First-principles data

With rev-vdW-DF2, we obtain for Ti(CH3CH(CH3)O)2(NH3) adsorbed on N/Ti-terminated TiN(100) an adsorbate Ti–N bond length of 2.28 angstrom.